First-principles data

Crystal  Space group  Theory  Result
LaCO  C2/m, monoclinic  DFT (r2SCAN)  bulk modulus 93 GPa
Mg2VWO6  P1, triclinic  r2SCAN+U+rVV10  shear modulus 97 GPa; Young's modulus 248 GPa
wolframite-type MgWO4  P2/c, monoclinic  hybrid DFT (HSE06)  lattice thermal conductivity along a at 300 K by the Boltzmann equation in HSE06 6.06 W/(m K); lattice thermal conductivity along b at 300 K by the Boltzmann equation in HSE06 4.45 W/(m K); lattice thermal conductivity along c at 300 K by the Boltzmann equation in HSE06 8.91 W/(m K); free path beyond which half of the heat is carried at 300 K by the Boltzmann equation in HSE06 24.0 nm; mean lattice thermal conductivity with one isotope of each element at 300 K by the Boltzmann equation in HSE06 6.53 W/(m K); share of the heat-carrying phonons' scattering that is by four-phonon collisions at 300 K by the Boltzmann equation in HSE06 4.8 %
SrPtSn  Pnma  DFT (r2SCAN)  spin polarisation of the current, negative for the minority spin 0.00 %; lowest plasma frequency of any direction 2.84 eV; highest plasma frequency of any direction 3.85 eV; resistivity times mean free path 24.0 10⁻¹⁶ Ω m²; resistivity times mean free path, along the best axis 19.7 10⁻¹⁶ Ω m²; resistivity times mean free path, along the worst axis 32.7 10⁻¹⁶ Ω m²
AsTeSe4  C2/m, monoclinic  r2SCAN+D4  density 5.69 g/cm³; energy above competing phases 78 meV/atom; states at Fermi level 0.46 per eV per atom
Sb3AsTe3  R-3m, rhombohedral  r2SCAN+rVV10  bulk modulus 36 GPa
orthorhombic MgGeN2  Pna21, orthorhombic  DFT (r2SCAN)  change of the gap with temperature near 300 K at a fixed lattice, with r2SCAN's phonons -0.433 meV/K
CrVO4-type InVO4  -  DD-RSH-CAM with spin-orbit coupling  computed excess of the least direct gap over the band gap by DD-RSH-CAM 0.00 eV